Q: What does DFT-PBEsol give for a neutral N vacancy (site 3 of 6) in Al₅InN₆ in P3m1 (48-atom host supercell, chemical potentials taken from the elemental phases)?
A: The defect formation energy is 5.27 eV.

Q: What does DFT (LDA) give for neutral Mg on the Ti site in TiMg₂GeO₆ in R3 (40-atom host supercell, chemical potentials taken from the elemental phases) (remark: doubtful: it includes the strain energy of another functional's geometry)?
A: The defect formation energy is 7.07 eV.

Task: estimate the MACE-MPA-0 (machine-learned potential) result for a neutral Si vacancy (site 1 of 2) in SnGeSi2O8 in Imm2 (36-atom cell, from the pure elements).
Answer: defect formation energy 12.93 eV

Q: What does PET-OMat-S (machine-learned potential) give for neutral Mg on the Zn site in ordered Mg₀.₅Zn₀.₅O in R3̄m (28-atom host supercell, chemical potentials taken from the elemental phases)?
A: The defect formation energy is -2.85 eV.

Q: What does SevenNet-0 (machine-learned potential) give for a neutral Hf self-interstitial in hafnium ditelluride (HfTe₂) in P3̄m1 (Te-rich chemical potentials, 27 atoms per supercell, biaxial ε∥ = +1.2% in (0001)) (remark: doubtful: it includes the strain energy of another functional's geometry)?
A: The defect formation energy is 2.12 eV.

Task: estimate the DFT-PBE result for neutral Mn on the Ga site in Heusler GaMnCo₂ (32-atom host supercell, chemical potentials taken from the elemental phases).
Answer: defect formation energy 0.79 eV

Q: What does MS2 give for neutral S on the Se site (site 1 of 2) in a sheet of Hf₃S₄Se₂ (27-atom host supercell, chemical potentials taken from the elemental phases) (remark: doubtful: it includes the strain energy of another functional's geometry)?
A: The defect formation energy is -0.45 eV.

Q: What does DFT-PBEsol give for neutral Cu on the Ga site in ordered CuGa₀.₅Al₀.₅O₂ in P3̄m1 (-1.2% biaxial (0001) strain, 32-atom supercell, elemental reference states)?
A: The defect formation energy is 3.42 eV.

Task: estimate the DFT-r2SCAN result for neutral Ga on the Sb site (next to 2 Al and 2 Ga) in ordered In₀.₂₅Ga₀.₅Al₀.₂₅Sb in Pmm2 (biaxial ε∥ = -1.6% on (001) ≡ {001}_tet, 32 atoms/cell, μi from the pure elements) (remark: doubtful: it includes the strain energy of another functional's geometry).
Answer: defect formation energy 1.62 eV

Task: estimate the PET-OMat-S (machine-learned potential) result for a neutral W vacancy in ordered W₀.₅Mo₀.₅SeTe in P3m1 (24-atom host supercell, chemical potentials taken from the elemental phases) (remark: doubtful: it includes the strain energy of another functional's geometry).
Answer: defect formation energy 2.56 eV

Q: What does DFT (LDA) give for neutral Sb on the Al site in AlInNSb in P3m1 (36-atom host supercell, chemical potentials taken from the elemental phases) (remark: doubtful: it includes the strain energy of another functional's geometry)?
A: The defect formation energy is 1.86 eV.

Q: What does PET-OMat-S (machine-learned potential) give for a neutral S vacancy (next to 1 Cd and 3 Zn) in Zn₂CdS₂Se in P3m1 (24-atom host supercell, chemical potentials taken from the elemental phases)?
A: The defect formation energy is 3.08 eV.

Q: What does MACE-MPA-0 (machine-learned potential) give for a neutral Pt vacancy in PtRu₂ in Immm (Ru-rich environment, 27 atoms per supercell)?
A: The defect formation energy is 2.39 eV.

Task: estimate the DFT-PBEsol result for a neutral O vacancy (next to 2 Ir and 1 Ti) in Ir₂TiWO₈ in Immm (24-atom host supercell, chemical potentials taken from the elemental phases).
Answer: defect formation energy 3.75 eV

Q: What does DFT-PBE give for a neutral Mg vacancy (site 2 of 2) in ordered MgGe₀.₅Si₀.₅N₂ in Pc (32-atom host supercell, chemical potentials taken from the elemental phases)?
A: The defect formation energy is 6.11 eV.

Q: What does DFT-PBEsol give for a neutral N vacancy (site 3 of 3) in TaTi₂N₃ in P3̄m1 (48-atom host supercell, chemical potentials taken from the elemental phases)?
A: The defect formation energy is 2.04 eV.

Task: estimate the DFT-PBE result for a neutral Sr vacancy in STO (SrTiO₃) in P4mm (40-atom host supercell, chemical potentials taken from the elemental phases).
Answer: defect formation energy 8.27 eV

Task: estimate the PET-OMat-S (machine-learned potential) result for a neutral Sc vacancy (site 3 of 3) in AlSc₂N₃ in P2/m (24-atom host supercell, chemical potentials taken from the elemental phases).
Answer: defect formation energy 9.45 eV

Q: What does PET-MAD-S 1.6 (machine-learned potential) give for a neutral Ti vacancy (14-fold site) in Ti5Ga4 in P63/mcm (36-atom cell, Ga-rich)?
A: The defect formation energy is 1.96 eV.

Task: estimate the DFT-r2SCAN result for a neutral interstitial H atom in ordered Zr₀.₅Hf₀.₅SSe in P3̄m1 (24-atom host supercell, chemical potentials taken from the elemental phases) (remark: doubtful: it includes the strain energy of another functional's geometry).
Answer: defect formation energy 0.91 eV

Q: What does DFT-r2SCAN give for a neutral interstitial Cu atom in ordered PbSe₀.₆Te₀.₄ in C2/m (30-atom host supercell, chemical potentials taken from the elemental phases) (remark: doubtful: it includes the strain energy of another functional's geometry)?
A: The defect formation energy is 1.52 eV.

Q: What does PET-OMAD-S (machine-learned potential) give for a neutral Ti vacancy (next to 2 C and 4 N) in Ti₅CN₄ in C2/m (30-atom host supercell, chemical potentials taken from the elemental phases)?
A: The defect formation energy is 4.87 eV.

Task: estimate the PET-OMat-S (machine-learned potential) result for a neutral interstitial Li atom in ordered In₀.₅Ga₀.₅AlO₃ in R3 (40-atom host supercell, chemical potentials taken from the elemental phases).
Answer: defect formation energy 0.18 eV

Task: estimate the SevenNet-l3i5 (machine-learned potential) result for a neutral Hf vacancy in HfTiSe4 in P-3m1 (24-atom cell, from the pure elements) (remark: doubtful: it includes the strain energy of another functional's geometry).
Answer: defect formation energy 6.62 eV